DFT results

formula  symmetry  case  method  remark  E_f − E_f(O_i–V_Al), with V_Al on the 1a site [eV]
Cu2Al3  P-3m1, no. 164  O at a vacancy of Cu near Cu on Al's site, replacing one 1a Al atom  r2SCAN meta-GGA  not checked against measurements  -1.00